DFT results

Crystal	Space group	Case	Method	Remark	Result
AlGa₄N₄P	#44	neutral N on the P site, 50-atom simulation cell	PBEsol	-	density of states within about 0.4 eV of the Fermi level 0.058 states/eV per atom
A15 V3Pd	Pm-3n	Co substituting for V, 1 in 24	PBEsol	-	substitution energy 0.18 eV
Eu₂Ir₃Pt	#166	-	MACE-MPA-0 (machine-learned potential)	-	energy of formation -0.60 eV per atom
copper diselenide (CuSe₂)	-	(101̄0)-oriented slab, ≈10 Å thick, Se → S substitution at the outermost Se sites	HSE06	-	computed band gap 0.00 eV
ZnTe	F-43m	S substituting for Te, 1 in 16	r2SCAN	-	lattice constant a 6.067 Å; mean distance from the doped site to its 4 nearest neighbours 2.397 Å; change in volume per atom -2.231 %
CuFeO₃SSr₂	#129	(100) surface plane, t_film = 5.8 Å	HSE06	-	largest spin moment on one atom 4.043 μB
Fe₂IrZn	#65	-	r2SCAN	doubtful: it relaxed to a cell whose proportions differ from the given one's by over 8%	density of states within about 0.4 eV of the Fermi level 0.552 states/eV per atom; spin polarisation near the Fermi level -30.91 %; largest spin moment on one atom 3.096 μB
Ag₂Se₃Si	#14	-	r2SCAN	-	volume 24.4 Å³ per atom
Ag3AsO4	P-1	neutral Ag interstitial, 32-atom cell, from the pure elements	AM05	doubtful: it includes the strain energy of another functional's geometry	defect formation energy 1.21 eV
AuNb₂Pt₉	#123	neutral Au on the Nb site, 24-atom cell, chemical potentials of the pure elements	r²SCAN+SOC	doubtful: it includes the strain energy of another functional's geometry	defect formation energy 3.22 eV
alpha-nickel molybdate	#12	substitutional Zr impurity at the Mo site (site 2 of 2), substitution level 1/4	BEEF-vdW	-	net spin moment of the cell 6 μB; largest spin moment on one atom 1.547 μB
CoPd₂Sb₈	#2	-	PET-OMat-S (machine-learned potential)	-	energy of formation -0.12 eV per atom
Ir₃Ru	#12	neutral Ir vacancy (site 1 of 3), Ir-rich limit, 32-atom supercell	HSE06	doubtful: it includes the strain energy of another functional's geometry	defect formation energy 2.89 eV
B2 RuTi	#221	(110) surface plane, t_film = 12.9 Å	PET-OMAD-S (machine-learned potential)	-	surface energy 2.61 J/m²
CdNbO₆Ta	#8	-	LDA	-	hole mass (harmonic mean over directions) 1.070 m_e
Ni₅Pd	#189	(101̄0) surface plane, t_film = 7.5 Å	r2SCAN	-	density of states within about 0.2 eV of the Fermi level 1.086 states/eV per atom; spin polarisation near the Fermi level -79.27 %; largest spin moment on one atom 0.937 μB
GaRu₃Ti₂	#164	(101̄0) surface plane, t_film = 11.1 Å	r²SCAN+SOC	-	work function 4.12 eV
Au₂BaCa	#123	(110) surface plane, t_film = 5.3 Å	PBEsol	-	computed band gap 0.00 eV
GaRuSr₂	#160	-	HSE06	-	computed band gap 0.00 eV
BaHfO₈V₂	#164	-	HSE06	-	energy of formation -2.98 eV per atom
BaFGaO₄Sr₂	#140	substitutional Ge impurity at the Ga site, substitution level 1/4	HSE06	-	computed widest gap near the Fermi level 3.957 eV; computed gap between filled and empty levels 0.981 eV; net spin moment of the cell 0.999 μB; largest spin moment on one atom 0.198 μB
Ag₃BaY₂	#123	-	r²SCAN+rVV10	-	density of states within about 0.2 eV of the Fermi level 0.665 states/eV per atom
Al₄Fe₇Ga	#164	-	PET-OMat-S (machine-learned potential)	-	lowest optical phonon at the zone centre (negative if imaginary) 89.51 cm⁻¹
BeTe₃Zn₂	#156	(112̄0) surface plane, t_film = 4.2 Å	MACE-MPA-0 (machine-learned potential)	-	surface energy 0.18 J/m²